Calculations on InNb6Se2S6 (P-3) with r2SCAN+rVV10 yield a difference between the highest and the lowest plasma frequency of 3.91 eV.
With HSE06, on the structure from r2SCAN, we obtain for BiTaOF6 (Pnma) an electronic permittivity in HSE06 of 2.94.
With r2SCAN+U, we obtain for Li2CoGaO4 (P63mc, No. 186) a quadrupole coupling of ⁷Li of 0.287 MHz.
Calculations on fluorite-type PtAl2 (Fm-3m, No. 225) with r2SCAN+rVV10 yield a magnetic moment of 0.00 μB per atom.
Calculations on Cs2Sn3S6 (C2/m, No. 12) with DFT-r2SCAN yield a volume of 29.9 Å³ per atom.
Calculations on Ga4SeS3 (R3m) with an independent-particle absorption spectrum (r2SCAN+rVV10, shifted to HSE06's gap) yield a birefringence at 589 nm of 0.043, a refractive index at 589 nm of 2.69 and a calculated height of the onset of absorption above the band gap of 0.22 eV.
Calculations on SbTeI (P3m1, No. 156) with r2SCAN+rVV10 with independent particles and HSE06's gap, where absorption reaches 1 per μm yield a photon energy at which absorption reaches 1 per μm of 1.26 eV.
With DFT-r2SCAN, we obtain for Ba2AuPF2 (P63/mmc, No. 194) a density of 6.54 g/cm³, an energy above competing phases of 36 meV/atom and a cohesive energy of 4.68 eV/atom.
With rev-vdW-DF2, we obtain for Pt2Al3 (P-3m1, No. 164) a density of 9.71 g/cm³, an energy above competing phases of -38 meV/atom and a states at Fermi level of 0.18 per eV per atom. As measured, Pt2Al3 (phase not stated) has a density of 9.862 g/cm³ (phase stable below 1794 K, X-ray).
Calculations on AlGeSe3 (P-31m, No. 162) (temperature: 300) with Boltzmann equation in PET-MAD, on a structure that the potential relaxed and DFT didn't yield a mean lattice thermal conductivity at 300 K by the Boltzmann equation in a learned potential of 5.74 W/(m K), a mean lattice thermal conductivity with one isotope of each element at 300 K by the Boltzmann equation in a learned potential of 5.83 W/(m K), a mean width of the phonons, as a share of their frequency, at 300 K by the Boltzmann equation in a learned potential of 2.4 %, a share of the lattice thermal conductivity that is tunnelling between modes at 300 K by the Boltzmann equation in a learned potential of 3 %, a share of the heat-carrying phonons' scattering that is by four-phonon collisions at 300 K by the Boltzmann equation in a learned potential of 3 % and a free path beyond which half of the heat is carried at 300 K by the Boltzmann equation in a learned potential of 61.9 nm.
Calculations on RhP3 (Im-3, No. 204) with PBEsol, quasi-harmonic to first order yield a mean linear thermal expansion from 300 to 1000 K by PBEsol of 5.8 10⁻⁶/K, a mean linear thermal expansion at 300 K by PBEsol of 4.9 10⁻⁶/K, a mean Grüneisen parameter at 300 K by PBEsol of 1.13 and a thermal pressure coefficient at 300 K by PBEsol of 2.42 MPa/K.
With r2SCAN+rVV10, we obtain for TaMoS4 (Pm, No. 6) a volume of 18.7 Å³ per atom.